Simulation summary

We ran DFT-r2SCAN on Y4N2Br3Cl3 in Cm and found that its mean distance from Cl to its 3 nearest neighbours is 2.791 Å and its mean distance from Br to its 3 nearest neighbours is 2.945 Å.
We ran MACE-MPA-0 (machine-learned potential) on Mn4HgSeTe4 in I-4 (remark: not the ground state) and found that its bulk modulus is 41 GPa.
We ran rVV10 on CaThI6 in C2/m and found that its bulk modulus is 17 GPa.
We ran PET-OMat-S (machine-learned potential) on InGa2P2As in I-4m2 (+3.6% biaxial strain in the (001) plane, other dimensions held) and found that its energy relative to the unstrained cell is 25.05 meV/atom and its mean in-plane stress, positive in tension is 4.372 GPa.
We ran r2SCAN+rVV10 on Ni3Si in I4/mmm (on the lattice of Ni3Ge) and found that its net magnetic moment is 0.00 μB per atom.
When Al4GeHfO10 in Amm2 (under 5 GPa) is calculated with r2SCAN+D3(BJ)-ATM, the volume is 10.1 Å³ per atom.
When TiZr2N in Immm is calculated with PET-OMat-S (machine-learned potential), the volume is 16.9 Å³ per atom.
We ran HSE12s on CaMgRh2N2 in P4/mmm and found that its volume is 14.5 Å³ per atom.